Calculated properties

bare ruthenium(0001), bis(ethylcyclopentadienyl)ruthenium adsorbed on a full inhibitor layer of 1,2-ethanedithiol (bound by ethanedithiol → C2H5S2* + ½ H2; 3.2 per nm²), 1.57 nm² cell by r2SCAN+rVV10 (remark: not checked against measurements) -> molecular adsorption energy (negative if bound) -0.79 eV
bare molybdenum(110), trimethylgallium adsorbed, 1.12 nm² cell by r2SCAN+rVV10 (remark: a lower, reacted state exists) -> molecular adsorption energy (negative if bound) -1.99 eV
β-phase Si3N4(0001) covered by 6.0 OH and 6.0 NH per nm², dimethylbis(methylcyclopentadienyl)hafnium adsorbed, 1.50 nm² cell by r2SCAN+rVV10 (remark: not checked against measurements; the slab has a lower form) -> molecular adsorption energy (negative if bound) -0.80 eV
Cu(100), with half a layer of Cl in fourfold hollows (c(2×2)), (dimethylamino)trimethylsilane adsorbed, 1.01 nm² cell by r2SCAN+rVV10 (remark: not checked against measurements) -> molecular adsorption energy (negative if bound) -0.58 eV
pristine amorphous HfO2, MoCl5 adsorbed on a full inhibitor layer of aniline (bound by aniline → C6H6N* + H*; 1.7 per nm²), less one molecule per cell,, 1.19 nm² cell by HSE06-D3(BJ)//r2SCAN+rVV10 (remark: not checked against measurements; includes a rearrangement of the surface; one patch of a glass that a learned potential made; the reference layer relaxed to a lower form) -> molecular adsorption energy (negative if bound) -3.72 eV
a-SiO2 with a surface OH coverage of 4.1 per nm², tricarbonyl(2,3-dimethylbutadiene)ruthenium adsorbed on a full inhibitor layer of bis(dimethylamino)dimethylsilane (bound by SiMe2(NMe2)2 + H* → SiC4H12N* + C2H7N; 2.1 per nm²), 1.45 nm² cell by HSE06-D3(BJ)//r2SCAN+rVV10 (remark: not checked against measurements; one patch of a glass that a learned potential made; the slab has a lower form) -> molecular adsorption energy (negative if bound) -0.77 eV
bare TiN(100), tetrakis(dimethylamido)zirconium adsorbed on a full inhibitor layer of butanethiol (bound by BuSH → C4H9S* + ½ H2; 5.6 per nm²), less one molecule per cell,, 1.78 nm² cell by optB88-vdW//r2SCAN+rVV10 (remark: not checked against measurements; its electronic state is in doubt; the reference layer relaxed to a lower form) -> molecular adsorption energy (negative if bound) -0.84 eV
Cl-passivated Si(100)-2×1 with each dimer atom bonded to one Cl, PH3 adsorbed, 1.18 nm² cell by HSE06-D3(BJ)//r2SCAN+rVV10 (remark: not checked against measurements) -> molecular adsorption energy (negative if bound) -0.18 eV